First-principles data

compound & space group & method & remark & formation energy from the elements [eV/atom] \\
\hline
TiNbCo6 & P4/mmm & LAK & doubtful: it includes the strain energy of another functional's geometry & 0.2 \\
ZnCuTe2 & P4/mmm, No. 123 & DFT (PBE) & doubtful: it includes the strain energy of another functional's geometry & 0.0 \\